Calculated properties

When a two-dimensional crystal of hafnium vanadium telluride Hf2VTe6 in C2/m, no. 12 (layer count 1) is calculated with PBEsol, the work function is 4.96 eV.
We ran N12-SX on the (100) surface of K4AgCl5 in I4 (4.8 Å film) and found that its calculated smallest direct gap is 4.625 eV.
When the (010) surface plane of strontium vanadium oxide SrVO3 in P21/m, no. 11 (5.9 Å thin film) is calculated with r2SCAN, the electron affinity is 2.04 eV.
When V substituting for Ge in Cu2ZnGeTe4 in I-42m (1 in 5) is calculated with r2SCAN (remark: doubtful: the moment doesn't fit the electron count, so bands are partly filled on this k-mesh), the net spin moment of the cell is 1.75 μB and the largest spin moment on one atom is 2.095 μB.